{"formula": "CePtSn", "sg": "Pnma", "xc": "r²SCAN", "average Bader charge of Ce [e]": 1.53, "average Bader charge of Pt [e]": -1.56, "average Bader charge of Sn [e]": 0.03}
{"formula": "ZnInGa", "sg": "C2/m, #12", "xc": "r²SCAN", "average Bader charge of Zn [e]": -0.20, "average Bader charge of In [e]": 0.26, "average Bader charge of Ga [e]": -0.05}
{"formula": "BaPdNpS3", "sg": "P2_1/m, #11", "xc": "r²SCAN", "average Bader charge of Ba [e]": 1.47, "average Bader charge of Pd [e]": 0.00, "average Bader charge of Np [e]": 1.92, "average Bader charge of S [e]": -1.13}
{"formula": "Ba2PuO5", "sg": "C2/c", "xc": "r²SCAN+U", "average Bader charge of Ba [e]": 1.59, "average Bader charge of Pu [e]": 2.66, "average Bader charge of O [e]": -1.17}
{"formula": "Rh2PdIn3", "sg": "P4/mmm", "xc": "r²SCAN", "average Bader charge of Rh [e]": -0.70, "average Bader charge of Pd [e]": -0.60, "average Bader charge of In [e]": 0.66}
{"formula": "CH6ClN2NaO2", "sg": "Pmn2_1, #31", "xc": "r²SCAN+rVV10", "average Bader charge of Na [e]": 0.89, "average Bader charge of C [e]": 2.04, "average Bader charge of O [e]": -1.30, "average Bader charge of N [e]": -1.32, "average Bader charge of H [e]": 0.51, "average Bader charge of Cl [e]": -0.79}
{"formula": "Y2InGa3", "sg": "Fmmm", "xc": "r²SCAN", "average Bader charge of Y [e]": 1.63, "average Bader charge of In [e]": -0.87, "average Bader charge of Ga [e]": -0.80}
{"formula": "BaSrZnGa", "sg": "R3m, #160", "xc": "r²SCAN+rVV10", "average Bader charge of Ba [e]": 0.87, "average Bader charge of Sr [e]": 0.90, "average Bader charge of Zn [e]": -0.63, "average Bader charge of Ga [e]": -1.13}
{"formula": "ScNi2Ga3", "sg": "P6/mmm, #191", "xc": "r²SCAN", "average Bader charge of Sc [e]": 1.60, "average Bader charge of Ni [e]": -0.58, "average Bader charge of Ga [e]": -0.15}
{"formula": "TaCrPt2", "sg": "P4/mmm, #123", "xc": "r²SCAN", "average Bader charge of Ta [e]": 1.40, "average Bader charge of Cr [e]": 0.78, "average Bader charge of Pt [e]": -1.09}
{"formula": "Y2RuGa2", "sg": "C2/m", "xc": "r²SCAN", "average Bader charge of Y [e]": 1.59, "average Bader charge of Ru [e]": -1.35, "average Bader charge of Ga [e]": -0.92}
{"formula": "SrMg2Ag3", "sg": "P6/mmm, #191", "xc": "r²SCAN", "average Bader charge of Sr [e]": 1.34, "average Bader charge of Mg [e]": 1.37, "average Bader charge of Ag [e]": -1.36}
{"formula": "FrYMnSe3", "sg": "Cmcm, #63", "xc": "r²SCAN+rVV10", "average Bader charge of Fr [e]": 0.81, "average Bader charge of Y [e]": 1.96, "average Bader charge of Mn [e]": 1.03, "average Bader charge of Se [e]": -1.27}
{"formula": "C10H8CaF4O6", "sg": "C2/c", "xc": "r²SCAN+rVV10", "average Bader charge of Ca [e]": 1.67, "average Bader charge of H [e]": 0.18, "average Bader charge of C [e]": 0.71, "average Bader charge of O [e]": -1.26, "average Bader charge of F [e]": -0.67}
{"formula": "KNiH9C2O10", "sg": "P-1", "xc": "r²SCAN+U", "average Bader charge of K [e]": 0.90, "average Bader charge of Ni [e]": 1.41, "average Bader charge of H [e]": 0.64, "average Bader charge of C [e]": 2.36, "average Bader charge of O [e]": -1.28}
{"formula": "Mg2Ni3Rh", "sg": "P6_3/mmc, #194", "xc": "r²SCAN", "average Bader charge of Mg [e]": 1.60, "average Bader charge of Ni [e]": -0.62, "average Bader charge of Rh [e]": -1.34}
{"formula": "Ba3Al3N5", "sg": "P-1, #2", "xc": "r²SCAN", "average Bader charge of Ba [e]": 1.36, "average Bader charge of Al [e]": 2.43, "average Bader charge of N [e]": -2.28}
{"formula": "CaCd3O4", "sg": "Cmmm, #65", "xc": "r²SCAN", "average Bader charge of Ca [e]": 1.55, "average Bader charge of Cd [e]": 1.23, "average Bader charge of O [e]": -1.31}
{"formula": "Dy2HfS5", "sg": "Pnma", "xc": "r²SCAN", "average Bader charge of Dy [e]": 1.97, "average Bader charge of Hf [e]": 2.25, "average Bader charge of S [e]": -1.24}
{"formula": "La6CoRhIn2", "sg": "P-1, #2", "xc": "r²SCAN", "average Bader charge of La [e]": 1.12, "average Bader charge of Co [e]": -1.42, "average Bader charge of Rh [e]": -1.57, "average Bader charge of In [e]": -1.87}
{"formula": "MoPt2Ge2Si", "sg": "Pmc21", "xc": "r²SCAN", "average Bader charge of Mo [e]": 0.52, "average Bader charge of Pt [e]": -0.95, "average Bader charge of Ge [e]": 0.18, "average Bader charge of Si [e]": 1.02}
{"formula": "RbLuSe2", "sg": "R-3m, #166", "xc": "r²SCAN+rVV10", "average Bader charge of Rb [e]": 0.78, "average Bader charge of Lu [e]": 1.93, "average Bader charge of Se [e]": -1.36}
{"formula": "PtSc6I10", "sg": "P-1, #2", "xc": "r²SCAN+rVV10", "average Bader charge of Pt [e]": -3.01, "average Bader charge of Sc [e]": 1.65, "average Bader charge of I [e]": -0.69}
{"formula": "alpha-arsenic tritelluride", "xc": "r²SCAN+rVV10", "average Bader charge of As [e]": 0.16, "average Bader charge of Te [e]": -0.11}
{"formula": "CaSc3Au4", "sg": "R-3m, #166", "xc": "r²SCAN", "average Bader charge of Ca [e]": 1.37, "average Bader charge of Sc [e]": 1.65, "average Bader charge of Au [e]": -1.58}
{"formula": "Hf3CoCu2Al3", "sg": "P-62m, #189", "xc": "r²SCAN", "average Bader charge of Hf [e]": 1.48, "average Bader charge of Co [e]": -3.36, "average Bader charge of Cu [e]": -2.33, "average Bader charge of Al [e]": 1.20}
{"formula": "Pt2CrAl", "sg": "P4/mmm, #123", "xc": "r²SCAN", "average Bader charge of Pt [e]": -1.48, "average Bader charge of Cr [e]": 0.99, "average Bader charge of Al [e]": 1.97}
{"formula": "La2Ta3Si4", "sg": "P2_1/c, #14", "xc": "r²SCAN", "average Bader charge of La [e]": 1.27, "average Bader charge of Ta [e]": 0.78, "average Bader charge of Si [e]": -1.22}
{"formula": "La2Ir4InSb3", "sg": "P-4m2, #115", "xc": "r²SCAN", "average Bader charge of La [e]": 1.63, "average Bader charge of Ir [e]": -1.16, "average Bader charge of In [e]": 0.54, "average Bader charge of Sb [e]": 0.28}
{"formula": "yttrium fluorocarbonate", "sg": "P-62m, #189", "xc": "r²SCAN", "average Bader charge of Y [e]": 2.40, "average Bader charge of C [e]": 2.40, "average Bader charge of O [e]": -1.33, "average Bader charge of F [e]": -0.81}
{"formula": "RbLiScBr5", "sg": "C2/c, #15", "xc": "r²SCAN+rVV10", "average Bader charge of Rb [e]": 0.86, "average Bader charge of Li [e]": 0.90, "average Bader charge of Sc [e]": 1.94, "average Bader charge of Br [e]": -0.74}
{"formula": "Tl3Pu2O7", "sg": "Cmmm, #65", "xc": "r²SCAN+rVV10", "average Bader charge of Tl [e]": 0.76, "average Bader charge of Pu [e]": 2.59, "average Bader charge of O [e]": -1.06}